DFT results

DFT-PBE run on HfMoN2 (space group Pnnm), +1% strain applied along the [010] axis finished: electronic density of states near the Fermi level (within about 0.2 eV) = 0.409 states/eV per atom